Calculated properties

A surface Ru atom (bonded to H and 9 Ru; 1.2 Å below the adsorbate-free surface's top heavy atom) beside intact adsorbed AlH3(NMe3) on 0.25 ML O(hcp)/Ru(0001)-(2×2) (coverage = 0.99/nm2) was studied in r2SCAN on r2SCAN+rVV10 geometries (remark: at best metastable, as a reacted form is lower), where its Q$_{Bader}$ of Ru (ground state) equals 0.01 e and its Bader charge of Ru with the core hole (hole charge included) equals -0.30 e.